## Ag2SiS3 (space group C2/c)
DFT-HSE06 results
calculated E_g (direct): 2.155 eV